Simulation summary

gaseous SeCl(SH), name: chloro(sulfanyl)selenium by B2GP-PLYP-D3(BJ)//ωB97X-D3(BJ) (remark: not checked against measurements) → vertical ionisation energy (VIE) 9.27 eV, adiabatic ionization potential 8.89 eV, EA_vert 0.41 eV, electron affinity E(optimized neutral) − E(optimized anion) 1.86 eV, anion VDE 3.29 eV
gaseous SiMe2Et, name: ethyldimethylsilicon by B2GP-PLYP-D3(BJ)//ωB97X-D3(BJ) (remark: not checked against measurements) → vertical ionisation energy (VIE) 7.15 eV, adiabatic ionization potential 6.09 eV, EA_vert 0.26 eV, anion VDE 1.36 eV
gaseous LaCl3, name: lanthanum trichloride by PBE0-D3(BJ)//ωB97X-D3(BJ) → vertical ionisation energy (VIE) 10.70 eV
gaseous AsClBr2, name: dibromochloroarsine by B2GP-PLYP-D3(BJ)//ωB97X-D3(BJ) → vertical ionisation energy (VIE) 10.19 eV
gaseous Nb(O)H3, name: trihydridooxoniobium by ωB97M-V//ωB97X-D3(BJ) (remark: not checked against measurements) → vertical ionisation energy (VIE) 11.73 eV, IE_ad (rearranged cation structure) 8.32 eV, EA_vert 1.16 eV, electron affinity E(optimized neutral) − E(optimized anion) 1.62 eV, anion VDE 1.93 eV
gaseous Ti(OMe)3, name: trimethoxotitanium by r²SCAN-D4//ωB97X-D3(BJ) (remark: not checked against measurements) → vertical ionisation energy (VIE) 6.60 eV, adiabatic ionization potential 6.40 eV
gaseous Te(OH)2, name: dihydroxotellurium by ωB97M-V//ωB97X-D3(BJ) (remark: not checked against measurements) → vertical ionisation energy (VIE) 8.64 eV, adiabatic ionization potential 8.36 eV, electron affinity E(optimized neutral) − E(optimized anion) 0.99 eV, anion VDE 2.67 eV
gaseous InCl2(OMe), name: dichloro(methoxo)indium by B2GP-PLYP-D3(BJ)//ωB97X-D3(BJ) (remark: not checked against measurements) → vertical ionisation energy (VIE) 10.49 eV, adiabatic ionization potential 9.63 eV, EA_vert 0.87 eV, electron affinity E(optimized neutral) − E(optimized anion) 2.10 eV, anion VDE 3.33 eV
gaseous CH2Br2, name: dibromomethane by CCSD(T)//ωB97X-D3(BJ) → vertical ionisation energy (VIE) 10.46 eV
gaseous Se(NH2)2, name: diamidoselenium by CCSD(T)//ωB97X-D3(BJ) (remark: not checked against measurements) → vertical ionisation energy (VIE) 8.94 eV, adiabatic ionization potential 8.10 eV
gaseous AgCl(C2H4), name: chloro(ethylene)silver by PBE0-D3(BJ)//ωB97X-D3(BJ) (remark: not checked against measurements) → vertical ionisation energy (VIE) 9.44 eV, adiabatic ionization potential 9.40 eV, EA_vert 0.19 eV, electron affinity E(optimized neutral) − E(optimized anion) 0.78 eV, anion VDE 1.61 eV
gaseous SeO(OH), name: hydroxooxoselenium by B2GP-PLYP-D3(BJ)//ωB97X-D3(BJ) (remark: not checked against measurements) → vertical ionisation energy (VIE) 9.05 eV, adiabatic ionization potential 8.93 eV, EA_vert 1.03 eV, electron affinity E(optimized neutral) − E(optimized anion) 1.41 eV, anion VDE 1.66 eV